amorphous In50Sn27Ga14Al9 oxide / r2SCAN+rVV10 (remark: a learned potential made the glass) / mean Z*_Al 2.83 e / mean Z*_Ga 3.02 e / mean Z*_In 3.28 e / mean Z*_O -2.07 e / mean Z*_Sn 3.97 e